Simulation summary

PBEsol+SOC predicts that the (100) surface of SmRu2Si2 (space group I4/mmm) (4.2 Å film) has a net magnetization of 1.1 μB/atom. BEEF-vdW predicts that intermetallic Fe6Co (0001) (space group R-3m, rhombohedral) (5.7 Å film) has a net magnetization of 2.5 μB/atom. DFT-HSE06 gives intermetallic Pt4Ni5 (110) (space group C2/m, monoclinic) (6.7 Å film) a net magnetization of 0.8 μB/atom. DFT-r2SCAN gives intermetallic Co4Pt3 (101) (space group I4/mmm, tetragonal) (7.9 Å film) a net magnetization of 1.3 μB/atom. DFT-PBEsol gives the (11-20) surface of MgSnCoF6 (space group P312) (8.0 Å film) a net magnetization of 0.3 μB/atom. r2SCAN+rVV10 predicts that the (110) face of Cs2CrF6 (cesium chromium fluoride) (space group Fm-3m, cubic) (12.6 Å film) has a net magnetization of 0.2 μB/atom. PBEsol+SOC gives OSU (100) (space group P4/nmm, tetragonal) (3.7 Å film) (remark: doubtful: differences from other cells or methods may come from unequal k-meshes, smearings or other settings) a net magnetization of 0.6 μB/atom. rMS-RPBEl gives intermetallic CrFe2Pd8 (space group C2/m, monoclinic) (remark: not the ground state) a net magnetization of 1.1 μB/atom. rVV10 gives Hf2Se3Te3V (space group Cm, monoclinic) a net magnetization of 0.2 μB/atom. DFT-PBEsol gives the (11-20) face of SrPuO4 (strontium plutonium oxide) (space group R-3m, rhombohedral) (3.9 Å film) a net magnetization of 0.3 μB/atom. DFT-r2SCAN predicts that the (001) surface of Pt5Ni7 (space group C2/m) (5.5 Å film) has a net magnetization of 0.7 μB/atom. optB88-vdW gives the (11-20) face of RbCrSe2 (rubidium chromium selenide) (space group R-3m, rhombohedral) (3.8 Å film) a net magnetization of 0.8 μB/atom. HISS gives a thin (11-20)-oriented layer of GdB2 (gadolinium boride) (about 8 Å thick) a net magnetization of 2.4 μB/atom. DFT-r2SCAN gives intermetallic Co2Cu3Al2 (11-20) (space group R3m, rhombohedral) (5.2 Å film) a net magnetization of 0.5 μB/atom. DFT-HSE06 gives intermetallic Y2CoAg (110) (space group P4/mmm, tetragonal) (9.5 Å film) a net magnetization of 0.2 μB/atom. DFT-r2SCAN predicts that the (11-20) face of Mn3Co3Si2 (manganese cobalt silicide) (space group R3m, rhombohedral) (3.9 Å film) has a net magnetization of 2.0 μB/atom. DFT-r2SCAN predicts that CoPtNiAl (space group R3m) has a net magnetization of 0.6 μB/atom. PBEsol+SOC predicts that intermetallic LaNi9In2 (space group P4/mbm, tetragonal) has a net magnetization of 0.1 μB/atom. DFT-PBEsol gives the (11-20) face of Ti2FeCoSb2 (titanium iron cobalt antimonide) (space group R3m, rhombohedral) (6.2 Å film) (remark: doubtful: the smearing may have much effect on the result) a net magnetization of 0.2 μB/atom. DFT-PBEsol predicts that cotunnite-type Cl2Eu (010) (4.4 Å film) has a net magnetization of 2.3 μB/atom. PBEsol+U gives CaPuO4 (calcium plutonium oxide) (space group R-3m, rhombohedral) a net magnetization of 0.3 μB/atom. SCAN gives Co2NiGa (space group P4/mmm) a net magnetization of 0.8 μB/atom. DFT (LDA) predicts that intermetallic Pu2Pd2In (space group P4/mbm, tetragonal) (remark: not the ground state) has a net magnetization of 2.1 μB/atom. N12 gives the (11-20) surface of Co3Cu2Al2 (space group R3m) (3.9 Å film) a net magnetization of 0.7 μB/atom.